First-principles data

r²SCAN on r²SCAN+rVV10 geometries gives a Cl atom (bonded to Mo, and to 2 Cu of the surface; one of 2 alike) of intact adsorbed MoCl5 on pristine Cu(111) (coverage = 1.14/nm2) a Bader charge of Cl (ground state) of -0.55 e.
r²SCAN on r²SCAN+rVV10 geometries predicts that a Cl atom (in ClGa; bonded to Ga) of reacted GaCl3 (split into ClGa (on Ru) and 2 × Cl (on Al and Ru)) on clean RuAl(110) (coverage = 1.00/nm2) (remark: other products may be lower; a charge-transfer final state, so the main line may lie higher) has a Bader charge of Cl (with the core hole, counting its charge) of 0.05 e and an adsorbate's gain of Bader electrons with the core hole (which overstates the charge transfer) of 0.80.
r²SCAN on r²SCAN+rVV10 geometries gives a Cl atom (bonded to Si; one of 3 alike) of gaseous trichloro(methyl)silane (SiMeCl3) (single molecule in vacuum) a Bader charge of Cl (ground state) of -0.75 e and a Bader charge of Cl (with the core hole, counting its charge) of 0.04 e.
r²SCAN on r²SCAN+rVV10 geometries gives a Cl atom (in Cl3H2NTa; bonded to Ta; one of 3 alike) of the adsorbed product of the step N-TaCl4* + NH3 → N-TaCl3(NH2)* + HCl (earlier: TaCl5 binds at N-H and loses Cl as HCl) on Si₃N₄(0001) (β phase, NH₂: 6.0 nm⁻², NH: 6.0 nm⁻²) (coverage = 0.67/nm2) (remark: the product may have lower forms) a Bader charge of Cl (ground state) of -0.65 e, a Bader charge of Cl (with the core hole, counting its charge) of 0.05 e, an adsorbate's gain of Bader electrons with the core hole (which overstates the charge transfer) of 0.20 and a range of the initial-state Cl 2p3/2 shifts over the like atoms (highest less lowest) of 0.07 eV.
r²SCAN on r²SCAN+rVV10 geometries gives a Cl atom (bonded to B; accepting an H bond from O; one of 3 alike) of intact adsorbed BCl3 on a-Al₂O₃ with OH coverage of 7.2 nm⁻² (coverage = 0.90/nm2) (remark: one small patch, and a learned potential made the glass; the surface is metastable, as it has a lower form; a bond of the surface opens) a Bader charge of Cl (ground state) of -0.72 e, a Bader charge of Cl (with the core hole, counting its charge) of 0.04 e, an adsorbate's gain of Bader electrons with the core hole (which overstates the charge transfer) of 0.11 and a range of the initial-state Cl 2p3/2 shifts over the like atoms (highest less lowest) of 0.18 eV.
r²SCAN on r²SCAN+rVV10 geometries gives a Cl atom (bonded to Hf of the surface) of the adsorbed product of the step SiMe3Cl → SiMe3* + Cl* on pristine monoclinic HfO₂(-111) (coverage = 0.76/nm2) (remark: the product may have lower forms) a Bader charge of Cl (ground state) of -0.70 e, a Bader charge of Cl (with the core hole, counting its charge) of 0.05 e and an adsorbate's gain of Bader electrons with the core hole (which overstates the charge transfer) of 0.22.
r²SCAN on r²SCAN+rVV10 geometries gives a Cl atom (bonded to Si, and to Mo of the surface; one of 3 alike) of intact adsorbed SiHCl3 on pristine Mo(110) (coverage = 0.89/nm2) (remark: at best metastable, as a reacted form is lower) a Bader charge of Cl (ground state) of -0.77 e, a Bader charge of Cl (with the core hole, counting its charge) of -0.19 e and an adsorbate's gain of Bader electrons with the core hole (which overstates the charge transfer) of 0.60.
r²SCAN on r²SCAN+rVV10 geometries gives a Cl atom (bonded to Zr, and to 2 Ni of the surface) of intact adsorbed ZrCl4 on clean (010) face of orthorhombic NiSi (Pnma, shortest axis b) (coverage = 0.89/nm2) (remark: the thin slab distorts; the surface is metastable, as it has a lower form; a bond of the surface opens) a Bader charge of Cl (ground state) of -0.58 e, a Bader charge of Cl (with the core hole, counting its charge) of -0.08 e and an adsorbate's gain of Bader electrons with the core hole (which overstates the charge transfer) of 0.63.